Calculated properties

We ran r2SCAN on a Zn atom (bonded to 4 O; 2.59 Å from the defect) at interstitial H (charge -1; as a hydroxyl; nearest metals In at 2.6 Å, Zn at 2.6 Å, Ga at 2.7 Å, Ga at 2.8 Å and In at 3.0 Å) in amorphous InGaZnO₄ (a-InGaZnO₄) (remark: such values missed their lab check; a learned potential made the glass; metals trap two of the electrons, and in HSE06 such forms are almost never as stable as charge +1; includes a lasting rearrangement of the glass) and found that its ⁶⁷Zn C_Q is 14.0 MHz and its electric-field-gradient (EFG) asymmetry η is 0.75. When a Zn atom (bonded to 3 O; to 4 O without the defect; 2.62 Å from the defect) at an O vacancy (charge +2; the missing O was bonded to 4 Zn; nearest metals Zn at 2.1 Å, Zn at 2.5 Å, Zn at 2.6 Å, Zn at 2.7 Å and Zn at 3.7 Å) in In-Zn-O in the amorphous phase (In:Zn at. ratio 1:5) is calculated with r2SCAN (remark: such values missed their lab check; a learned potential made the glass; includes a lasting rearrangement of the glass), the ⁶⁷Zn C_Q is 46.3 MHz and the electric-field-gradient (EFG) asymmetry η is 0.65. We ran LAK on r²SCAN geometries on a Zn atom (bonded to 5 O; 2.57 Å from the defect) at interstitial H (charge -1; as a hydroxyl; nearest metals Zn at 2.5 Å, Zn at 2.5 Å, Zn at 2.6 Å, In at 2.7 Å and In at 2.7 Å) in amorphous 2:1:3 indium-gallium-zinc oxide (remark: such values missed their lab check; a learned potential made the glass; metals trap two of the electrons, and in HSE06 such forms are almost never as stable as charge +1; includes a lasting rearrangement of the glass) and found that its ⁶⁷Zn C_Q is -29.3 MHz. We ran HSE06 on r²SCAN geometries on a Zn atom (with a share of the trapped electrons; neighbours O at 1.92, 2.00 and 2.18 Å; nearest metal Ga at 2.34 Å; 4.05 Å from the defect) at interstitial H (charge -1; as a hydroxyl; nearest metals Ga at 2.4 Å, In at 2.7 Å, In at 2.7 Å, In at 2.8 Å and In at 2.8 Å) in amorphous 2:1:1 indium-gallium-zinc oxide (remark: such values missed their lab check; a learned potential made the glass; metals trap two of the electrons, and in HSE06 such forms are almost never as stable as charge +1; the sign means little, as η is near 1) and found that its ⁶⁷Zn C_Q is -27.3 MHz and its electric-field-gradient (EFG) asymmetry η is 0.95. When a Zn atom (bonded to 4 O; 3.68 Å from the defect) at an O vacancy holding two H (charge +2; as one H on metal and a hydroxyl; the missing O was bonded to 1 Ga and 2 Zn; nearest metals Ga at 1.8 Å, Zn at 1.9 Å, Zn at 2.9 Å, Ga at 3.3 Å and Zn at 3.4 Å) in amorphous 1:1:4 indium-gallium-zinc oxide is calculated with LAK on r²SCAN geometries (remark: such values missed their lab check; a learned potential made the glass), the ⁶⁷Zn C_Q is 13.8 MHz. When a Zn atom (bonded to 4 O; 2.55 Å from the defect) at interstitial H (charge +1; as a hydroxyl; nearest metals Zn at 2.3 Å, Zn at 2.6 Å, In at 2.6 Å, In at 2.6 Å and Ga at 2.8 Å) in amorphous 5:1:3 indium-gallium-zinc oxide is calculated with r2SCAN (remark: such values missed their lab check; a learned potential made the glass), the ⁶⁷Zn C_Q is -20.5 MHz and the electric-field-gradient (EFG) asymmetry η is 0.84. When a Zn atom (bonded to 4 O; 3.60 Å from the defect) at an O vacancy (charge 0; the missing O was bonded to 2 In and 2 Zn; nearest metals Zn at 1.6 Å, Zn at 1.7 Å, In at 1.9 Å, In at 2.6 Å and Ga at 3.4 Å) in amorphous 2:1:2 indium-gallium-zinc oxide is calculated with HSE06 on r²SCAN geometries (remark: such values missed their lab check; a learned potential made the glass), the ⁶⁷Zn C_Q is 9.9 MHz. When a Zn atom (bonded to 3 O; to 4 O without the defect; 1.61 Å from the defect) at an O vacancy (charge 0; the missing O was bonded to 1 In and 3 Zn; nearest metals Zn at 1.6 Å, Zn at 1.8 Å, In at 1.9 Å, Zn at 3.1 Å and Zn at 3.2 Å) in In-Zn-O in the amorphous phase (In:Zn at. ratio 1:3) is calculated with HSE06 on r²SCAN geometries (remark: such values missed their lab check; a learned potential made the glass; it may ionize in a larger cell), the ⁶⁷Zn C_Q is 25.2 MHz.